{"compound": "Pt₂Rh", "space_group": "Immm, orthorhombic", "method": "r2SCAN with spin–orbit coupling", "MAE per unit volume [MJ/m³]": 1.52, "MCA energy [meV per magnetic atom]": 0.42, "μ₀H_a [T]": 7.3, "magnetic hardness parameter κ": 2.64, "upper limit of the energy product [kJ/m³]": 54}
{"compound": "Ru₅CrTa₂B₂", "space_group": "P4/mbm, tetragonal", "method": "r2SCAN with spin–orbit coupling", "MAE per unit volume [MJ/m³]": -0.0063, "MCA energy [meV per magnetic atom]": -0.0050}